Computed values

MgZn4Co6O16 (No. 8) by r2SCAN+U shifted to the HSE06 gap => n∞ 2.60, optical permittivity ε_opt 6.79, refractive index n (λ = 589 nm) 3.11, long-wavelength Δn 0.274, 589 nm birefringence 0.441, energy at which direct absorption first reaches 1 per micrometre 1.75 eV